Computed values

Calculations on NaAlW2O8 (P-3m1) with PBEsol yield a Debye temperature (elastic) of 310.6 K.
With r2SCAN, we obtain for magnesium scandium selenide (MgSc2Se4) (I-4) a Debye temperature (elastic) of 180.4 K.
With r2SCAN, we obtain for Li3NbSeTe3 (R3m) a Debye temperature (elastic) of 118.3 K.
With PBEsol, we obtain for Li2BaCrO4 (I-42m) a Debye temperature (elastic) of 375.2 K.
With PBEsol, we obtain for La4Ag5Au (Amm2) a Debye temperature (elastic) of 163.9 K.
Calculations on SrPtPb (P63/mmc) with MACE-MPA-0 (machine-learned potential) yield a Debye temperature (elastic) of 159.8 K.
Calculations on InAl3SbAs3 (P3m1) with PBEsol yield a Debye temperature (elastic) of 300.9 K.
Calculations on HfTi7N8O4 (Imm2) with PBEsol yield a Debye temperature (elastic) of 458.7 K.
With PET-OMat-S (machine-learned potential), we obtain for Ru5Sn2Si (I4/mmm) (remark: doubtful: it relaxed to a cell whose proportions differ from the given one's by over 8%) a Debye temperature (elastic) of 325.2 K.
Calculations on Rb4ZrTiAs4 (I222) (fixed Rb4ZrTiSb4 cell) with PBEsol yield a Debye temperature (elastic) of 126.5 K.
Calculations on MgSc2SiN4 (I-42m) (fixed MgGa2SiN4 cell) with r2SCAN yield a Debye temperature (elastic) of 411.4 K.
With HSE06, we obtain for hafnium(IV) silicate (HfSiO4) (Cmmm) a Debye temperature (elastic) of 684.5 K.
Calculations on TiMn2Ga (Fm-3m) with PBEsol (remark: doubtful) yield a Debye temperature (elastic) of 476.8 K.
Calculations on MgMnTeO6 (P312) with r2SCAN (remark: not the ground state) yield a Debye temperature (elastic) of 588.0 K.
With PBEsol, we obtain for Mg2HgCdSe4 (P3m1) a Debye temperature (elastic) of 184.6 K.
Calculations on NbAs2 (C2/m) (started as C2) with r2SCAN yield a Debye temperature (elastic) of 453.7 K.
With r2SCAN, we obtain for InGeBi (Cm) (fixed InGeSb cell) a Debye temperature (elastic) of 185.6 K.
With PBEsol, we obtain for Nb2NiAs (P21/m) a Debye temperature (elastic) of 442.8 K.
Calculations on MgZn3S2Se2 (Pmm2) (fixed CdZn3S2Se2 cell) with PBEsol yield a Debye temperature (elastic) of 298.0 K.
With PET-OMAD-S (machine-learned potential), we obtain for LaRuC2 (P41) a Debye temperature (elastic) of 322.6 K.
Calculations on Al7AsSb6 (I-4m2) with r2SCAN yield a Debye temperature (elastic) of 309.3 K.
Calculations on SnSi6C3Ge4 (Imm2) with PET-OMAD-S (machine-learned potential) yield a Debye temperature (elastic) of 282.5 K.
With HISS+SOC, we obtain for NaNbO2 (P-6m2) a Debye temperature (elastic) of 601.4 K.
Calculations on Li2Ta2SeTe3 (P3m1) with r2SCAN yield a Debye temperature (elastic) of 262.0 K.